Computed values

compound  system  method  remark  free energy of the product complex with respect to the isolated reactants at 25 °C [kJ mol⁻¹]
rupture of the Ge–O bond of Ge(OH)3-OGe(OH)3 (a molecular model of GeO2) on attack by acetic acid in water  3 added explicit waters, c(etchant) = 1 mol/L, along the associative path  r2SCAN-D4/SMD//B3LYP-D4  this method missed its lab check  19.6
reaction of Si(OSiH3)2(OH)–OSiH3 (model compound for SiO2) with H3PO4 and the H3O⁺ ion that cleaves the Si–O linkage in water  associative reaction path, 1 M etchant as a preformed complex, 3 added explicit waters  ωB97M-V/SMD//B3LYP-D4  this method missed its lab check  33.0